## BiSb$_{3}$Se$_{2}$Te$_{4}$, lead at the antimony position (site 1 of 3) in a sheet, substitution level 1/6
DFT (PBEsol) results
remark: doubtful
energy of substitution: 0.22 eV

## LaB$_{2}$C$_{2}$ [P4/mbm]
DFT (PBE) results
formation enthalpy: -0.50 eV atom⁻¹

## NaAgO [I4/mmm], (110) slab, 19.9 Å thick film
PBE+D3 results
CBM depth below vacuum: 2.36 eV

## hexagonal Ag$_{2}$O [P$\bar{3}$m1], neutral silver vacancy, 27-atom supercell
DFT-LDA results
average DOS within approximately ±0.4 eV of the Fermi level: 0.583 states/eV per atom

## Ni [Fm$\bar{3}$m], (111) slab, 12.2 Å thick film
DFT-LDA results
average DOS within approximately ±0.2 eV of the Fermi level: 1.888 states/eV per atom
electron spin polarization in an energy window around E$_{F}$: -80.95 %
largest atomic spin magnetic moment: 0.653 μB

## HfO$_{2}$ [P4$_{2}$/nmc], (100) slab, 3.6 Å thick film
DFT (PBEsol) results
computed E$_{g}$^dir: 3.798 eV
lab value: bulk HfO2 (phase not stated): smallest direct gap = 5.9 eV

## Hg$_{2}$SSe [P3m1], neutral selenium vacancy, biaxially strained by -0.75% in the (0001) plane, supercell of 36 atoms, pure-element chemical potentials
DFT-LDA results
remark: doubtful: it includes the strain energy of another functional's geometry
E$_{f}$: 1.96 eV

## Co$_{2}$AsI [P$\bar{6}$m2], (11$\bar{2}$0) slab, 7.2 Å thick film
DFT (PBEsol) results
specific surface energy: 0.59 J/m^2

## Ga$_{3}$PAsSb [P3m1], silicon at the antimony position, substitution level 1/4
DFT (PBEsol) results
energy of substitution: 0.23 eV

## LuScO$_{2}$Br$_{2}$ [P4mm], selenium at the bromine position (8-fold site), substitution level 1/8
PBE+D3(BJ) results
energy of substitution: 2.60 eV

## β-InSe [P6$_{3}$/mmc], ultrathin sheet, number of layers: 1
WC results
remark: doubtful: it includes the strain energy of another functional's geometry
formation enthalpy: -0.48 eV atom⁻¹

## β-Si$_{3}$N$_{4}$, (0001) slab, 5.8 Å thick film
PBE+D3(BJ) results
CBM depth below vacuum: 3.83 eV
lab value: Si3N4 (amorphous): electron affinity = 2.1 eV

## CdZnSe$_{2}$ [Cm], (010) slab, 4.1 Å thick film
PBE0@PBE results
CBM depth below vacuum: 2.96 eV

## TiGeO$_{4}$ [C2/c], vanadium at the titanium position, substitution level 1/4
PBE0 results
computed E$_{gap}$ (HOMO-LUMO): 3.684 eV
net spin magnetisation per cell: 1 μB
largest atomic spin magnetic moment: 1.025 μB

## CaZn2Sb2 [P-3m1], (10-11) surface, 10.4 Å film
DFT (r2SCAN) results
ionization potential (IP): 4.24 eV

## BAlAsSb [Pmm2], neutral arsenic vacancy, supercell size: 32 atoms, reference: pure elements
DFT (PBEsol) results
E$_{f}$: 0.63 eV